Computed values

SrScCuTe3(110) surface [Cmcm], 8.0 Å thick
functional: r2SCAN
electron affinity: 3.40 eV